[HSE] La in place of Si at the interface of SiO2 on Si(110), abrupt model, 1.59×10¹⁴ per cm² (remark: an idealized interface; this method failed its lab check): segregation energy from bulk Si = -2.94 eV
[r²SCAN] AlGaN2(000-1)–LaNi3 interface: γ_int = 0.65 J/m^2
[r2SCAN+rVV10] CoSi2(111) contact to single-layer phosphorene (remark: the sheet didn't stay whole): work per unit area to rigidly separate the interface = 1.494 J/m^2, interlayer distance = 2.194 Å, work function Φ of the contact = 5.301 eV, vacuum level change (sheet-covered minus bare surface) = -0.535 eV
[r2SCAN+rVV10] film of hexagonal YSi2(10-10) on C-type Lu2Si2O7(110): closest atomic contact across the interface = 2.28 Å, interface dipole (ID) = 0.53 eV
[r2SCAN+rVV10 with HSE06 band edges] β-silicon nitride-type Si3N4(10−10)–Pb(111) interface: Schottky barrier to the conduction band = 3.64 eV
[r²SCAN] a-Zr0.9Ta0.1O2.05 on top of AlGaAs2 (remark: a learned potential made the glass; this method failed its lab check): density of the dielectric = 5.495 g cm⁻³, gate dielectric optical permittivity ε_opt = 4.392
[r2SCAN+rVV10] film of monoclinic Pb2O3(10-1) on B1 MgO(100): interface separation energy = 0.74 J/m^2, closest atomic contact across the interface = 2.10 Å, interface dipole (ID) = 0.29 eV
[r2SCAN+rVV10] stack of two VNi2Te3 monolayers: kn = 54.2 GPa/nm, shear stiffness per unit area = 15.9 GPa/nm, interlayer gap d_gap (nucleus to nucleus) = 3.156 Å
[r²SCAN] ZnTe(001)–Eu interface: γ_int = -4.25 J/m^2
[r2SCAN+rVV10] Pnma Nb2C(100) on I-42d AgAlTe2(101) (remark: this method failed a lab check: work of separation): interface separation energy = 2.30 J/m^2
[r²SCAN] Ni on Cd2SeTe(001): γ_int = 1.18 J/m^2
[r2SCAN+rVV10] film of orthorhombic Sr3GeO(100) on cubic GaAs(110): interface separation energy = 1.13 J/m^2, closest atomic contact across the interface = 2.31 Å, interface dipole (ID) = -2.60 eV
[r2SCAN with HSE06 band edges] O-terminated diamond(100)–ZrSi2 interface (remark: this method failed its lab check): Schottky barrier to the conduction band = 3.19 eV, Schottky barrier to the valence band = 2.11 eV
[r²SCAN] BeSi3 on amorphous Al2O3 (remark: a learned potential made the glass): work function of the separated electrode = 4.360 eV, unrelaxed Wad = 2.379 J/m^2
[r²SCAN] GaAs(110)–PdGa5 interface: γ_int = 0.62 J/m^2
[r2SCAN+rVV10] baddeleyite-type HfO2(−111)–Cd(0001) interface: interfacial distance = 2.46 Å